Q: What does DFT (r2SCAN) give for an interstitial fluorine atom (F$_\text{i}$) in Pd$_{12}$Mo in Im$\bar{3}$?
A: The E$_{bind}$ (single F interstitial) is 0.46 eV, the relaxation volume of one F interstitial is 11.7 Å3 and the total magnetic moment of the cell with one extra F atom relative to the pristine cell is 0.00 Bohr magnetons.

Task: estimate the DFT (r2SCAN) result for an interstitial fluorine atom (F$_\text{i}$) in Zr$_8$CO$_3$ in C2/m.
Answer: E$_{bind}$ (single F interstitial) 4.30 eV, relaxation volume of one F interstitial 7.3 Å3 and total magnetic moment of the cell with one extra F atom relative to the pristine cell 0.00 Bohr magnetons